DFT results

Task: estimate the r2SCAN+D3(BJ) result for GaIn₅As₂Sb₄ (Cm, monoclinic).
Answer: ΔE_f -0.2 eV per atom

Q: What does PET-OMat-S (machine-learned potential) give for Hf4AgN2S (P-6m2)?
A: The ΔE_f is -1.2 eV per atom.

Task: estimate the LDA result for Al₃Ni₄Hf (P4/mmm, tetragonal).
Answer: ΔE_f -0.6 eV per atom

Task: estimate the PBEsol result for Ga₄GeSb₂Se (I4̄2m, tetragonal).
Answer: ΔE_f -0.2 eV per atom

Q: What does LDA give for Ni₂Nb (Cmcm, orthorhombic) (remark: doubtful: it includes the strain energy of another functional's geometry)?
A: The ΔE_f is -0.3 eV per atom.

Task: estimate the HSE06 result for GaSn₂Zr (I4/mmm, tetragonal).
Answer: ΔE_f -0.2 eV per atom

Task: estimate the PBEsol result for SrLiSb (P4/nmm, tetragonal).
Answer: ΔE_f -1.0 eV per atom

Task: estimate the HSE06 result for Hf₄O (Pm3̄m, cubic).
Answer: ΔE_f -1.0 eV per atom

Q: What does PBEsol give for BiRbO₂ (C2/c, monoclinic)?
A: The ΔE_f is -1.4 eV per atom.

Task: estimate the r²SCAN result for AlGa₂In₃Sb₆ (P4̄m2, tetragonal).
Answer: ΔE_f -0.2 eV per atom

Task: estimate the r2SCAN+D3(BJ) result for Al₄RuZr₅ (P4/mmm, tetragonal).
Answer: ΔE_f -0.5 eV per atom

Q: What does BEEF-vdW give for Co₄AgNb (F4̄3m, cubic) (remark: doubtful)?
A: The ΔE_f is 0.0 eV per atom.

Q: What does SevenNet-l3i5+D3(BJ) (machine-learned potential) give for AgKO₂ (C2/c, monoclinic)?
A: The ΔE_f is -0.7 eV per atom.

Task: estimate the PET-OMat-S (machine-learned potential) result for LiNaKSb (R3m, rhombohedral).
Answer: ΔE_f -0.5 eV per atom

Q: What does PBEsol give for CdHg3STe3 (R3m)?
A: The ΔE_f is -0.2 eV per atom.

Task: estimate the HSE06 result for CuAl₂Ta (P4/mmm, tetragonal) (remark: doubtful: it includes the strain energy of another functional's geometry).
Answer: ΔE_f -0.3 eV per atom

Q: What does PBEsol give for Ag2B2SeS3 (P1)?
A: The ΔE_f is -0.2 eV per atom.

Q: What does PET-OMAD-S (machine-learned potential) give for ordered InBr₀.₆I₀.₄ (C2/m, monoclinic)?
A: The ΔE_f is -0.6 eV per atom.

Q: What does r2SCAN-L give for Ga₂CuAgO₄ (P6̄m2, hexagonal)?
A: The ΔE_f is -1.4 eV per atom.

Task: estimate the MACE-MPA-0 (machine-learned potential) result for Mg2Y3Hf (P4/mmm).
Answer: ΔE_f 0.0 eV per atom

Q: What does PET-OMat-S (machine-learned potential) give for PdBaGe₂ (R3̄m, rhombohedral)?
A: The ΔE_f is -0.6 eV per atom.

Task: estimate the SOGGA result for Pb₂Ge₃ (C2/m, monoclinic) (remark: doubtful: it includes the strain energy of another functional's geometry).
Answer: ΔE_f 0.3 eV per atom

Q: What does r2SCAN+SOC give for Pb2Sn3HgS6 (Cm) (remark: doubtful: it includes the strain energy of another functional's geometry)?
A: The ΔE_f is -0.4 eV per atom.

Q: What does PET-OMat-S (machine-learned potential) give for Ga₃AuBa (I4mm, tetragonal)?
A: The ΔE_f is -0.5 eV per atom.